First-principles data

Within HSE06, the AlMo(100) surface (space group P4/nmm) (4.8 Å film) (remark: doubtful: it includes the strain energy of another functional's geometry) is found to have a surface energy of 2.86 J/m2.
Within HSE03, a neutral C interstitial in CoFe<sub>6</sub> (space group R-3m) (28-atom cell) is found to have a density of states within about 0.4 eV of the Fermi level of 0.364 states/eV per atom, a spin polarisation near the Fermi level of -43.38 %, a net spin moment of the cell of 72.02 μB and a largest spin moment on one atom of 3.044 μB.